Calculated properties

According to HSE06, the (100) surface of Zr2AuC (Cmcm) (8.1 Å film) (remark: doubtful: it includes the strain energy of another functional's geometry) has a surface energy of 2.3 J/m².
At the r2SCAN level, the (100) surface of Pb4SnSe2Te3 (I4mm) (8.9 Å film) shows a surface energy of 0.2 J/m².
According to MACE-MPA-0 (machine-learned potential), the (10-10) surface of V2W (P63/mmc) (8.5 Å film) has a surface energy of 2.8 J/m².
At the optPBE-vdW level, the (11-20) face of GaIn3N4 (R-3m, no. 166) (8.0 Å slab) (remark: doubtful: it includes the strain energy of another functional's geometry) shows a surface energy of 1.5 J/m².